First-principles data

With r2SCAN, we obtain for a (10-10) slab of BaGe2Rh3 (space group #191) an electron work function of 2.48 eV.